SiF₂/C49-TiSi₂(021) (Si-terminated, a < c < b) by rev-vdW-DF2 (remark: this method missed its lab check) → adsorption energy (negative if bound) -1.91 eV, formation energy (against HF(g), SiH4(g) and H2(g)) -3.01 eV
gas-phase dissociative ionization e⁻ + SiH3(NHtBu) → SiH2(NHtBu) + H⁺ + 2 e⁻ by B2GP-PLYP-D3(BJ)//ωB97X-D3(BJ) (remark: not checked against measurements) → thermochemical threshold energy at 0 K 17.31 eV
the first transition state in the aqueous cleavage of the Ge-O bond of Ge(OH)3-OGeH3 (a cluster model of GeO2) by HCl, 3 further explicit waters, etchant at 1 mol/L, its parts already together, associative path; at this point: Ge-Cl forms and H transfer by ωB97M-V/SMD//B3LYP-D4 → Ge-O Wiberg bond order (bond to the leaving group) 0.56, intrinsic atomic orbital charge on the central Ge 1.63 e, intrinsic atomic orbital charge on the leaving O -0.84 e, Ge-Cl Wiberg bond order (forming bond) 0.50
gas-phase dissociation InCl(NMe3) → In(NMe3) + Cl by CCSD(T)//ωB97X-D3(BJ) (remark: not checked against measurements) → bond dissociation energy at 0 K 4.59 eV
otherwise clean Si(001)-2×1, reaction SnH2* → SnH* + H* (decomposition of an adsorbed fragment; the group's H moves to a surface Si atom that is bonded to its site) bridging neighbouring atoms of two dimers in one row (Si and Si), 2.36 nm² cell by transition-state theory on HSE06-D3(BJ)//r²SCAN+rVV10 (remark: r2SCAN+rVV10 missed its lab check on barriers; a state with two lone dangling bonds may have a lower, spin-polarized form) → log10 of the rate constant of crossing the barrier in s⁻¹ (400 °C) 8.7, log10 of the rate constant of crossing the barrier in s⁻¹ (600 °C) 9.7, log10 of the rate constant of crossing the barrier in s⁻¹ (800 °C) 10.3, log10 of the rate constant of crossing the barrier in s⁻¹ (1000 °C) 10.7
dissociation of gaseous (CF₃)₂CHOH into CF₃CHOH and CF₃, parent molecule: hexafluoroisopropanol by B2GP-PLYP-D3(BJ)//ωB97X-D3(BJ) (remark: not checked against measurements) → bond dissociation energy at 0 K 3.68 eV
a-Al₂O₃ (7.2 F/nm²), Ti atom (bonded to 4 Cl, and to O of the surface) of intact adsorbed TiCl4, surface coverage 0.90 nm⁻² by PBEsol ΔSCF on r²SCAN+rVV10 geometries (remark: not checked against measurements; one small patch, and a learned potential made the glass; the surface is metastable, as it has a lower form; partly dissociated, with a bond stretched by over 18%; a bond of the surface opens; less sure, as electrons probably drifted into a level that the hole pulls down; less sure for a transition metal in a compound) → core-level Ti 2p3/2 binding-energy shift (relative to Ti bonded to 4 Cl in gaseous TiCl4) -0.74 eV
gas-phase reaction Sn(iPr)(NMe2)3 + H2O → Sn(NMe2)3(OH) + C3H8 by PBE0-D3(BJ) → magnitude of the transition state's imaginary frequency 1377 cm-1, O-H distance in the transition state (breaking bond) 1.251 Å, Sn-C distance in the transition state (breaking bond) 2.507 Å, C-H distance in the transition state (forming bond) 1.370 Å, Sn-O distance in the transition state (forming bond) 2.248 Å
tetragonal WSi₂ in I4/mmm, no. 139, randomly distributed substitutional C on Si sites, defect-to-lattice-site ratio 3.2:100, corresponding to 5% of the silicon positions by PBEsol (remark: many defects may have changed form on relaxing) → shortest distance from C to the nearest C 3.26 Å, shortest distance from C to the nearest W 2.20 Å, shortest distance from C to the nearest Si 1.99 Å, shortest distance from W to the nearest W 3.03 Å, shortest distance from W to the nearest Si 2.49 Å, shortest distance from Si to the nearest Si 2.52 Å
beta-Ga₂O₃ (C2/m) containing 1.6×10²¹ hydrogen atoms per cubic centimeter in place of 2.78% of its oxygen atoms, periodic supercell, dopant charge state q = 0, site next to 3 Ga (1 on tetrahedral sites), undoped r2SCAN cell parameters, site point group m, SOC not included by LAK on r²SCAN geometries (remark: the same calculation in HSE06 missed its lab check; another form is close in energy, and other methods may prefer it) → optical effective mass along a (undoped host with as many electrons in rigid bands) 0.498 m_e, optical effective mass along b (undoped host with as many electrons in rigid bands) 0.478 m_e, optical effective mass normal to a and b (undoped host with as many electrons in rigid bands) 0.475 m_e
a free-standing (001) film of 6 cation layers cut from β (C2/m) Ga2O3, indexed on a 12.2 × 3.0 × 5.8 Å cell, at +2% biaxial strain, bare by PBEsol on r²SCAN+rVV10 geometries (remark: not checked against measurements) → surface energy (mean of both faces, relative to the equally strained crystal) 1.3 J/m², energy relative to the bulk β (C2/m) phase without strain 282.0 meV per cation, energy of the equally strained crystal that it was cut from relative to the bulk β (C2/m) phase without strain 16.3 meV per cation, magnitude of the difference between its faces' vacuum levels 0.01 eV
amorphous InGaZnO₄ cooled from the melt at 270 K/ps, O atom (bonded to 2 In, 1 Ga and 1 Zn; 3.50 Å from the defect) at an O vacancy (charge +2; the missing O was bonded to 3 In and 1 Zn; nearest metals In at 1.8 Å, Zn at 2.2 Å, In at 2.4 Å, In at 2.6 Å and Zn at 3.3 Å) by HSE06 on r²SCAN geometries (remark: such values missed their lab check; a learned potential made the glass; includes a lasting rearrangement of the glass) → quadrupole coupling C_Q of ¹⁷O 4.05 MHz
amorphous In-Ga-Zn oxide (In:Ga:Zn = 1:3:6), O atom (bonded to 2 In and 1 Zn; 3.19 Å from the defect) at an O vacancy holding one H (charge +1; as H on metal; the missing O was bonded to 1 Ga and 3 Zn; nearest metals Ga at 1.7 Å, Zn at 2.1 Å, Zn at 2.4 Å, Zn at 2.8 Å and Zn at 3.3 Å) by HSE06 on r²SCAN geometries (remark: such values missed their lab check; a learned potential made the glass) → quadrupole coupling C_Q of ¹⁷O 6.20 MHz
uncovered (111) face of copper, O atom (in MoO2; bonded to Mo, and to Cu of the surface) of the adsorbed product of the step MoO2Cl* → MoO2* + Cl* (earlier: MoO2Cl2 dissociates at its bond to Cl), surface coverage 1.14 nm⁻² by r²SCAN ΔSCF on r²SCAN+rVV10 geometries (remark: its lab check passed, but had no case like this; the product may have lower forms) → core-level O 1s binding energy (from the Fermi level, calibrated to one measured line) 529.45 eV
the aqueous cleavage of the Ge-Ge bond of GeH(SiH3)2-GeH3 (a cluster model of SiGe) by OH⁻, 3 further explicit waters, etchant at 1 mol/L, direct path with no adduct by r²SCAN-D4/SMD//B3LYP-D4 (remark: this method missed its lab check; ωB97M-V's barriers for Ge and SiGe are far above those from measured etch rates) → Gibbs energy barrier at 25 °C (largest rise from the reactants or any minimum reached first) 101.5 kJ/mol, log10 of the Eyring rate per bond in s⁻¹ (25 °C, 1 mol/L of etchant) -5.0
the reaction MoCp(CO)2(NO)* + O* → Mo(cyclo[CCHCHCHCH])(CO)2(NO)* + OH* on Mo(321) by r²SCAN+rVV10//rev-vdW-DF2 (remark: the same calculation in rev-vdW-DF2 missed its lab check) → activation barrier from the separately adsorbed reactants 2.11 eV
near-interface N dangling bond back-bonded to three Ga atoms in SiO₂/GaN(11̄00), 0.8 Å into the GaN from interface 1, total charge 0, reaction: N• + H2 → N-H + H by HISS (remark: one path at one site in one model; not checked against measurements) → energy of the initial state relative to the neutral dangling bond alone and H2 in the gas 0.22 eV, energy of the transition state relative to the neutral dangling bond alone and H2 in the gas 0.39 eV, reaction energy from separated reactants to separated products -0.47 eV
a (111) superlattice of perovskite SrTiO3 and CaHfO3, 3 and 1 cation planes in turn, stress-free, space group R3 by r²SCAN+rVV10 (remark: not checked against measurements) → mean bond length of Sr 2.717 Å, shortest bond of Sr 2.528 Å, effective coordination number of Sr 10.5, largest displacement of Sr from its ideal site 0.13 Å, mean bond length of Ca 2.457 Å, shortest bond of Ca 2.386 Å
bare TiN(100), full inhibitor layer of thiophene (bound by thiophene → C4H3S* + ½ H2), 1.78 nm² cell, 3.9 molecules per nm² by r²SCAN+rVV10 (remark: its electronic state is in doubt; this layer may not form) → mean length of the S-Ti bonds to the surface 2.83 Å, mean length of the C-Ti bonds to the surface 2.15 Å, mean Bader charge of a molecule's largest adsorbed fragment -0.58 e, change in the cell's dipole moment from the uninhibited surface (positive if its positive end points outward) -0.94 e Å
In-Ga-Zn oxide (amorphous, 3:1:1 metal atomic ratio), O atom (neighbours Ga at 1.82 Å (which has 4 O), In at 2.07 Å (5 O), In at 2.09 Å (6 O)), pristine, quenched model 4, 1 eV broadening, energies calibrated against the measured ZnO peak by r²SCAN with a full core hole (remark: such values missed their lab check; a learned potential made the glass) → onset of the O K-edge absorption (where the cross-section reaches 0.25 Mb) 532.01 eV, centroid of the O K-edge absorption (over 528 to 548 eV) 538.81 eV, peak energy of the O K-edge absorption (1st of 4 peaks) 534.8 eV, peak energy of the O K-edge absorption (2nd of 4 peaks) 537.2 eV, peak energy of the O K-edge absorption (3rd of 4 peaks) 540.3 eV, peak energy of the O K-edge absorption (4th of 4 peaks) 545.3 eV
clean (0001) facet of Ru, TiCl4 adsorbed on a full inhibitor layer of acetylacetone (enol) (bound by Hacac → C5H7O2* + ½ H2; 2.5 per nm²), 1.57 nm² supercell by transition-state theory on optB88-vdW//r²SCAN+rVV10 (remark: not checked against measurements; with estimated vibrations) → Arrhenius activation energy of molecular desorption (250 °C) 0.74 eV, log10 of the rate constant of molecular desorption in s⁻¹ (150 °C) 7.4, log10 of the rate constant of molecular desorption in s⁻¹ (250 °C) 9.1, log10 of the rate constant of molecular desorption in s⁻¹ (350 °C) 10.2
gaseous pyrazine by B2GP-PLYP-D3(BJ)//ωB97X-D3(BJ) (remark: more diffuse functions might bind the anion more; the ion is at best metastable) → adiabatic electron affinity -0.08 eV
substitutional defect O_Bi in an unsupported BiOCl sheet one monolayer thick by r²SCAN+rVV10 (remark: such values missed their lab check) → transition level above valence band (0/-1) 0.46 eV, transition level below conduction band (0/-1) 2.74 eV, transition level relative to the vacuum level (0/-1) -7.25 eV, transition level above valence band (-1/-2) 1.78 eV, transition level below conduction band (-1/-2) 1.42 eV, transition level relative to the vacuum level (-1/-2) -5.93 eV
formation of the ZrCl₃⁺/SiH₃⁻ ion pair in electron collisions with free Zr(SiH₃)Cl₃ molecules by PBE0-D3(BJ)//ωB97X-D3(BJ) (remark: not checked against measurements) → thermochemical threshold energy at 0 K 8.81 eV